Relaxed structures from a DFT study of La on Zr's site next to Nb on Zr's site in ZrO2 (P21/c)

They can include metastable forms, forms that only their symmetry keeps from distorting, and reference structures, such as a clean host or a free molecule. Many lattices were held, and may come from another functional. Learned potentials proposed many of the starting structures, and made any amorphous part.

A supercell with the defect (1 La, 1 Nb, 96 O and 46 Zr atoms, charge -1, net moment 1 μB), relaxed in HSE06:
144
Lattice="-4.2917 -10.4497 -5.2508 4.2917 -10.4497 5.2508 -11.1685 5.2249 5.2802" pbc="T T T"
Zr -3.353 -10.224 -3.697
O -4.956 -9.118 -2.711
O -4.506 -11.798 -2.455
O -4.508 -6.584 -2.507
O -2.624 -14.783 -1.828
O -2.607 -9.558 -1.82
O -7.775 -9.549 -1.839
O -2.656 -4.389 -1.813
Zr -6.06 -10.673 -1.514
Zr -6.067 -5.452 -1.529
Zr -3.815 -13.284 -1.085
Zr -8.97 -8.06 -1.089
Zr -3.828 -8.066 -1.092
O -2.086 -17.442 -0.823
O -7.26 -12.168 -0.79
O -2.11 -12.159 -0.782
O -7.256 -6.952 -0.795
O -2.106 -6.966 -0.801
O -12.403 -6.948 -0.778
O -5.386 -14.402 -0.111
O -0.241 -14.381 -0.129
O -10.531 -9.184 -0.108
O -5.403 -9.187 -0.106
O -0.211 -9.199 -0.11
O -10.513 -3.956 -0.101
O -5.414 -3.975 -0.109
O -0.222 -3.983 -0.11
O -0.091 -19.483 0.022
O -4.936 -11.72 0.147
O -10.076 -6.495 0.142
O -4.93 -6.505 0.117
O -3.054 -13.952 0.808
O -8.209 -8.727 0.807
O -3.086 -8.728 0.796
O -13.251 -3.543 0.822
O -8.21 -3.487 0.823
O -3.097 -3.543 0.858
Zr -1.319 -18.067 1.106
Zr -6.496 -12.837 1.115
Zr -1.328 -12.825 1.104
Zr -11.644 -7.621 1.117
Zr -6.496 -7.621 1.105
Zr -1.361 -7.615 1.103
Zr -11.615 -2.389 1.141
Zr -6.496 -2.382 1.11
Zr -1.353 -2.429 1.123
Zr -4.249 -15.441 1.541
Zr 0.913 -15.445 1.525
Zr -4.254 -10.232 1.543
Nb 0.855 -10.202 1.498
Zr -9.392 -5.004 1.546
Zr -4.273 -5.023 1.539
Zr 0.912 -5.008 1.52
Zr -4.241 0.223 1.525
Zr -9.402 -10.227 1.551
O -2.547 -16.568 1.824
O -2.562 -11.356 1.843
O -7.688 -11.343 1.848
O -7.671 -6.098 1.818
O -2.547 -6.125 1.847
O -7.685 -0.877 1.843
O -2.525 -0.891 1.825
O -12.819 -6.133 1.879
O -5.81 -14.322 2.521
O -0.67 -14.342 2.498
O -10.965 -9.094 2.527
O -5.825 -9.105 2.518
O -0.833 -9.091 2.477
O -10.949 -3.881 2.545
O -5.818 -3.879 2.515
O -0.662 -3.899 2.518
O -5.813 1.344 2.516
O -0.219 -11.802 2.729
O -5.358 -6.58 2.746
O -5.353 -17.02 2.768
O -5.366 -11.79 2.769
O -10.498 -11.735 2.786
O -10.491 -6.565 2.768
O -0.212 -6.557 2.751
O -10.5 -1.345 2.78
O -5.358 -1.34 2.757
O 1.346 -9.588 3.313
O -3.489 -14.786 3.436
O -8.633 -9.561 3.43
O -3.515 -9.577 3.449
O -8.632 -4.342 3.445
O -8.638 0.899 3.44
O -8.624 -14.788 3.452
O -3.504 -4.353 3.453
Zr -6.909 -10.651 3.743
Zr -1.763 -10.659 3.71
Zr -6.918 -5.447 3.735
Zr -1.787 -5.437 3.735
Zr -6.926 -0.215 3.734
Zr -6.919 -15.892 3.751
Zr -12.074 -10.665 3.76
Zr -12.059 -5.46 3.76
Zr -12.082 -0.229 3.753
Zr -4.67 -13.273 4.17
Zr 0.454 -13.313 4.173
Zr -9.769 -13.244 4.189
Zr -9.824 -8.06 4.171
Zr -4.681 -8.055 4.165
Zr 0.41 -8.017 4.153
Zr -9.825 -2.839 4.182
Zr -4.681 -2.835 4.16
Zr -9.844 2.397 4.174
O -8.079 -6.994 4.41
O 2.159 -12.369 4.511
O -2.957 -12.173 4.466
O -8.089 -12.146 4.491
O -2.957 -6.958 4.464
O -8.115 -1.721 4.465
O -6.238 -9.176 5.149
O -6.241 -3.951 5.127
O -1.104 -9.167 5.152
O -5.779 -6.474 5.349
O -10.943 -11.669 5.401
O -5.768 -11.707 5.397
O -0.635 -11.715 5.376
O -10.935 -6.49 5.381
O -0.645 -6.484 5.388
O -10.943 -1.283 5.405
O -5.788 -1.266 5.389
O -10.873 3.886 5.517
O -9.058 -8.766 6.048
O 1.281 -8.777 5.997
O -3.903 -3.5 6.05
O -3.926 -8.71 6.074
O -9.081 -3.513 6.077
O -9.042 1.691 6.063
Zr -7.364 -7.59 6.352
Zr -2.211 -7.614 6.373
Zr -7.346 -2.372 6.362
Zr -5.119 -10.213 6.804
Zr -5.093 -5.003 6.78
O -8.652 -6.145 6.915
O -8.546 -11.359 7.111
O -3.36 -6.085 7.084
O -8.545 -0.895 7.109
O -6.548 -3.756 7.724
O -6.704 -9.127 7.786
O -6.125 -6.636 7.921
La -7.833 -5.356 9.036
